Calculated properties

trigonal C$_{2}$SiTa (P3m1) | r2SCAN | electronic DOS in a window of about ±0.2 eV centered on the Fermi energy: 0.454 states/eV per atom | mean Fermi velocity ⟨v$_{F}$⟩: 3.392 10⁵ m/s | modulus of rigidity (Hill average): 112.0 GPa | aggregate Young's modulus Y (VRH): 285.0 GPa | C$_{11}$: 394.0 GPa | C$_{12}$: 116.7 GPa
cubic Cl$_{3}$FRb$_{4}$ (Pm$\bar{3}$m) | PBEsol+D3 | average volume per atom: 32 Å³/atom
tetragonal Al$_{2}$BGaN$_{4}$ (I$\bar{4}$) | LDA | hole effective mass m$_{h}$* harmonically averaged over directions: 0.625 m_0
rhombohedral BeCu (R$\bar{3}$m) | PBEsol | cell length a: 3.771 Å | lattice parameter c: 4.616 Å | density: 6.359 g/cm3 | ⟨d$_{NN}$⟩: 2.308 Å | average bond length from Be to its 8 closest atoms: 2.309 Å
titanium mononitride, -2.4% uniaxial strain along [110] | r2SCAN (remark: without LO-TO splitting) | highest Γ-point phonon frequency: 552 1/cm
tetragonal Mo$_{2}$Nb (I4/mmm) | r2SCAN | electronic DOS in a window of about ±0.2 eV centered on the Fermi energy: 0.458 states/eV per atom | mean Fermi velocity ⟨v$_{F}$⟩: 7.808 10⁵ m/s | modulus of rigidity (Hill average): 102.2 GPa | aggregate Young's modulus Y (VRH): 268.4 GPa | C$_{11}$: 434.6 GPa | C$_{12}$: 144.6 GPa
zinc-blende GaN (F-43m) | PBE | calculated lowest direct bandgap: 1.765 eV; vs lab value: band gap = 3.23 eV (zincblende, direct, modulated photoreflectance)
B2PN (P-4m2) | PBEsol | calculated energy band gap: 0.3 eV